- K4LiI5 (No. 166): r2SCAN average volume per atom 40.9 Å³ per atom
- La4Mg3Ga (No. 166), at 1 gigapascals: PET-OMAD-S (machine-learned potential) average volume per atom 27.9 Å³ per atom